First-principles data

According to transition-state theory on rev-vdW-DF2//r2SCAN+rVV10, the reaction N-H* + Mo(MeCp)(CO)2(NO) → N-Mo(CO)2(NO)* + MeCpH (Mo(MeCp)(CO)2(NO) = dicarbonyl(methylcyclopentadienyl)(nitrosyl)molybdenum) at a full inhibitor layer of acetylacetone (enol) (bound by Hacac + NH2* → C5H7O2* + NH3; 3.4 per nm²), less one molecule per cell, on a-Si3N4 surface bearing 4.3 NH2 groups and 4.3 NH groups per nm² (1.16 nm² supercell, gas pressure 10 Pa) (remark: not checked against measurements; an unconfirmed saddle; its edge-sharing tetrahedra may be unusually reactive; one patch of a glass that a learned potential made; the separated products may be too high; the slab has a lower form; with estimated vibrations) has a log10 of the site-normalized net reaction rate in s⁻¹ at 150 °C, with competing channels neglected of -24.7, a log10 of the site-normalized net reaction rate in s⁻¹ at 250 °C, with competing channels neglected of -20.4 and a log10 of the site-normalized net reaction rate in s⁻¹ at 350 °C, with competing channels neglected of -17.5.
At the transition-state theory on rev-vdW-DF2//r2SCAN+rVV10 level, the reaction O-[C4H12NSi]* + MoOF4 → O-MoOF3* + [C4H12NSi]F at a full inhibitor layer of bis(dimethylamino)dimethylsilane (bound by SiMe2(NMe2)2 + H* → SiC4H12N* + C2H7N; 2.1 per nm²), less one molecule per cell, on a-SiO2 (4.1 OH/nm²) (1.45 nm² supercell, gas pressure 10 Pa) (remark: not checked against measurements; an unconfirmed saddle; one patch of a glass that a learned potential made; the reference layer relaxed to a lower form; the slab has a lower form; with estimated vibrations) shows a log10 of the site-normalized net reaction rate in s⁻¹ at 250 °C, with competing channels neglected of -7.2, a log10 of the site-normalized net reaction rate in s⁻¹ at 400 °C, with competing channels neglected of -5.7 and a log10 of the site-normalized net reaction rate in s⁻¹ at 550 °C, with competing channels neglected of -4.8.
According to transition-state theory on ωB97M-V//r2SCAN+rVV10, the reaction O-H* + Ru(tmm)(CO)3 → O-Ru(CO)3(tmm·H)* (Ru(tmm)(CO)3 = tricarbonyl(trimethylenemethane)ruthenium) at a full inhibitor layer of (dimethylamino)trimethylsilane (bound by SiMe3(NMe2) + H* → SiC3H9* + C2H7N; 2.5 per nm²), less one molecule per cell, on amorphous HfO2 with 6.7 OH per nm² (1.19 nm² cell, gas at 10 Pa) (remark: not checked against measurements; one patch of a glass that a learned potential made; the product can fall back, so it assumes a further step that takes 1 s; with estimated vibrations) has a log10 of the site-normalized net reaction rate in s⁻¹ at 150 °C, with competing channels neglected of -14.9, a log10 of the site-normalized net reaction rate in s⁻¹ at 250 °C, with competing channels neglected of -12.6 and a log10 of the site-normalized net reaction rate in s⁻¹ at 350 °C, with competing channels neglected of -12.4.
At the transition-state theory on optB88-vdW//r2SCAN+rVV10 level, the reaction HfCl4 → HfCl3* + Cl* at a full inhibitor layer of C6H6 (bound by C6H6 → C6H6*; 2.5 per nm²) on bare Ru(0001) surface (1.57 nm² supercell, gas pressure 10 Pa) (remark: not checked against measurements; the inhibitors move aside, over an unknown barrier; the product can fall back, so it assumes a further step that takes 1 s; with estimated vibrations) shows a log10 of the site-normalized net reaction rate in s⁻¹ at 150 °C, with competing channels neglected of -14.5, a log10 of the site-normalized net reaction rate in s⁻¹ at 250 °C, with competing channels neglected of -14.3 and a log10 of the site-normalized net reaction rate in s⁻¹ at 350 °C, with competing channels neglected of -14.1.
At the transition-state theory on r2SCAN+rVV10 level, the reaction O-H* + WF6 → O-WF5* + HF at a full inhibitor layer of acetic acid (bound by AcOH + OH* → C2H3O2* + H2O; 5.4 per nm²), less one molecule per cell, on a-Al2O3 (7.2 OH/nm²) (1.11 nm² supercell, gas pressure 10 Pa) (remark: not checked against measurements; one patch of a glass that a learned potential made; the reference layer relaxed to a lower form; the slab has a lower form; with estimated vibrations) shows a log10 of the site-normalized net reaction rate in s⁻¹ at 250 °C, with competing channels neglected of -11.7, a log10 of the site-normalized net reaction rate in s⁻¹ at 400 °C, with competing channels neglected of -9.3 and a log10 of the site-normalized net reaction rate in s⁻¹ at 550 °C, with competing channels neglected of -7.7.
At the transition-state theory on rev-vdW-DF2//r2SCAN+rVV10 level, the reaction [S]* + Ta(NMe2)5 → NMe2* + [S]Ta(NMe2)4 (Ta(NMe2)5 = pentakis(dimethylamido)tantalum) at a full inhibitor layer of butanethiol (bound by BuSH → C4H9* + S* + ½ H2; 2.7 per nm²) on bare W(110) surface (1.48 nm² supercell, gas pressure 10 Pa) (remark: not checked against measurements; with estimated vibrations) shows a log10 of the site-normalized net reaction rate in s⁻¹ at 150 °C, with competing channels neglected of -35.9, a log10 of the site-normalized net reaction rate in s⁻¹ at 250 °C, with competing channels neglected of -28.6 and a log10 of the site-normalized net reaction rate in s⁻¹ at 350 °C, with competing channels neglected of -23.7.